{"compound": "Br₅Ca₂Cs", "space_group": "I4/mcm, No. 140", "method": "r2SCAN meta-GGA", "magnetic moment per atom [μB/atom]": 0.00}
{"compound": "Br₄CrCs₂", "space_group": "P4/mmm, No. 123", "method": "r²SCAN+U", "magnetic moment per atom [μB/atom]": 0.00}
{"compound": "NaCuV2Cl6", "space_group": "R3", "method": "r²SCAN+U", "magnetic moment per atom [μB/atom]": 0.00}
{"compound": "F₅Nb₂O₇V₂", "space_group": "Cm, No. 8", "method": "r²SCAN+rVV10", "remark": "the magnetic order is undecided", "magnetic moment per atom [μB/atom]": 0.06}
{"compound": "Ca2AlTaO6", "space_group": "P21/c", "method": "HSE06 hybrid DFT", "magnetic moment per atom [μB/atom]": 0.00}
{"compound": "BaCdAsF", "space_group": "P4/nmm", "method": "r²SCAN+rVV10", "magnetic moment per atom [μB/atom]": 0.00}
{"compound": "Fe₂MnV", "space_group": "Fm3̄m, No. 225", "method": "DFT (PBE)", "magnetic moment per atom [μB/atom]": 1.08}
{"compound": "CdLi₂S₄Si", "space_group": "I4̄, No. 82", "method": "HSE06 hybrid DFT", "magnetic moment per atom [μB/atom]": 0.00}
{"compound": "Li2CrO4", "space_group": "Pmn21", "method": "r2SCAN meta-GGA", "magnetic moment per atom [μB/atom]": 0.00}
{"compound": "Al₂GeNiO₆", "space_group": "R3, No. 146", "method": "r²SCAN+U", "remark": "the magnetic order is undecided", "magnetic moment per atom [μB/atom]": 0.00}
{"compound": "rubidium metazirconate (Rb₂ZrO₃)", "space_group": "P6̄2m, No. 189", "method": "r²SCAN+rVV10", "magnetic moment per atom [μB/atom]": 0.00}
{"compound": "ordered CsHg₀.₅Cd₀.₅F₃", "space_group": "Fm3̄m, No. 225", "method": "PBE0", "magnetic moment per atom [μB/atom]": 0.00}
{"compound": "Ag₂MnSe₂", "space_group": "P3̄m1, No. 164", "method": "r²SCAN+rVV10", "magnetic moment per atom [μB/atom]": 0.00}
{"compound": "NbO₅V", "space_group": "P4/nmm, No. 129", "method": "r2SCAN meta-GGA", "magnetic moment per atom [μB/atom]": 0.00}
{"compound": "FeRhSe4", "space_group": "P21/c", "method": "r2SCAN meta-GGA", "magnetic moment per atom [μB/atom]": 0.00}
{"compound": "O₇Ta₅", "space_group": "I4̄m2, No. 119", "method": "r2SCAN meta-GGA", "magnetic moment per atom [μB/atom]": 0.00}
{"compound": "AsIO₆", "space_group": "R3̄, No. 148", "method": "r²SCAN+rVV10", "magnetic moment per atom [μB/atom]": 0.00}
{"compound": "rocksalt thallous chloride", "method": "HSEsol", "magnetic moment per atom [μB/atom]": 0.00}
{"compound": "BBeNi₄", "space_group": "P4/nbm, No. 125", "method": "r2SCAN meta-GGA", "magnetic moment per atom [μB/atom]": 0.00}
{"compound": "Br₂Cl₄PtRb₂", "space_group": "I4/mmm, No. 139", "method": "DFT (PBE)", "magnetic moment per atom [μB/atom]": 0.00}
{"compound": "HfMoO₇Te", "space_group": "P3, No. 143", "method": "r²SCAN+rVV10", "magnetic moment per atom [μB/atom]": 0.00}
{"compound": "CSi₂Th₅", "space_group": "C2/c, No. 15", "method": "r2SCAN meta-GGA", "magnetic moment per atom [μB/atom]": 0.04}
{"compound": "Li₄MnO₃", "space_group": "I4̄m2, No. 119", "method": "r2SCAN meta-GGA", "magnetic moment per atom [μB/atom]": 0.00}
{"compound": "thallous arsenate (Tl₃AsO₄)", "space_group": "P6₃, No. 173", "method": "r2SCAN meta-GGA", "magnetic moment per atom [μB/atom]": 0.00}